Calculated properties

With DFT (r2SCAN), we obtain for tetragonal Nd₄Ru₂O₉ [P4̄] (remark: 4f moments left out) a maximum atomic magnetic moment μ_max of 1.60 μ_B, a Js of 0.00 T and an energy of the lowest non-ferromagnetic order relative to the ferromagnetic state of -79 meV per magnetic atom.
Calculations on orthorhombic Gd₂Mg₂O₅ [Pnma] with DFT (r2SCAN) yield a maximum atomic magnetic moment μ_max of 6.84 μ_B, a Js of 0.00 T and an energy of the lowest non-ferromagnetic order relative to the ferromagnetic state of -2 meV per magnetic atom.
With r2SCAN+U, we obtain for monoclinic Cu₂ZnNiO₅ [Cm] (remark: the magnetic order is undecided) a maximum atomic magnetic moment μ_max of 1.65 μ_B, a Js of 0.07 T, a modulus of the electron spin polarization P(EF) of 8 % and an energy of the lowest non-ferromagnetic order relative to the ferromagnetic state of -63 meV per magnetic atom.
With r2SCAN+rVV10, we obtain for triclinic CmPS₃ [P1̄] a maximum atomic magnetic moment μ_max of 6.68 μ_B, a Js of 0.00 T and an energy of the lowest non-ferromagnetic order relative to the ferromagnetic state of -10 meV per magnetic atom.
With r2SCAN+U, we obtain for Ca2FeRhO6 [P21/c] a maximum atomic magnetic moment μ_max of 3.87 μ_B, a Js of 0.00 T and an energy of the lowest non-ferromagnetic order relative to the ferromagnetic state of -7 meV per magnetic atom.
Calculations on XA-type Ti₂FeAl with DFT (r2SCAN) yield a maximum atomic magnetic moment μ_max of 2.32 μ_B, a Js of 0.20 T and a modulus of the electron spin polarization P(EF) of 99 %.
With DFT (r2SCAN), we obtain for cubic AgScF₆ [Fm3̄m] a maximum atomic magnetic moment μ_max of 1.03 μ_B, a Js of 0.00 T and an energy of the lowest non-ferromagnetic order relative to the ferromagnetic state of -29 meV per magnetic atom.
With r2SCAN+rVV10, we obtain for orthorhombic BiPtTiO₆ [Pna2₁] a maximum atomic magnetic moment μ_max of 0.14 μ_B, a Js of 0.07 T, a modulus of the electron spin polarization P(EF) of 20 % and an energy of the lowest non-ferromagnetic order relative to the ferromagnetic state of 4 meV per magnetic atom.